Compound; Symmetry; System; Functional; Remark; Result
Ag2ZnGeTe4; I-4; Mn(Ge) defect; the study of a defect (r²SCAN+rVV10, along one configuration coordinate); -; defect emission linewidth (FWHM) at room temperature 0.12 eV
MgTa2N4; Cmcm; Cu(i) defect; a hydrogen-like model (on r²SCAN's band mass); a hydrogen-like estimate; depth of the donor charge transition level from the CBM 0.00 eV